DFT results

Task: estimate the r2SCAN with HSE06 band edges result for a sulfur dopant on a fluorine site in orthorhombic Ba2Y(CO3)2F3 in Pbcn, orthorhombic (position 8d, fractional coordinates 0.09, 0.15, 0.58, growth limit with the lowest E_form for this defect) (remark: further charges may be stable).
Answer: formation energy with Fermi level at valence band top (charge +2) -1.01 eV and formation energy with Fermi level at valence band top (charge +1) -0.11 eV

Task: estimate the r2SCAN with HSE06 band edges result for a fluorine dopant on an oxygen site in orthorhombic Cd4OS3 in Pmn21, orthorhombic (under the most favorable growth conditions for the defect).
Answer: formation energy with Fermi level at valence band top (charge 0) 0.49 eV

Q: What does r2SCAN+rVV10 with HSE06 band edges give for antisite lead on the tin sublattice in rhombohedral PbSnTe2 in R3m, rhombohedral (under the most favorable growth conditions for the defect) (remark: further charges may be stable)?
A: The formation energy with Fermi level at valence band top (charge 0) is 0.01 eV.

Q: What does r2SCAN+rVV10 with HSE06 band edges give for a tin dopant on an antimony site in monoclinic SbAsO4 in P21/m, monoclinic (under the most favorable growth conditions for the defect)?
A: The formation energy with Fermi level at valence band top (charge +1) is 0.32 eV.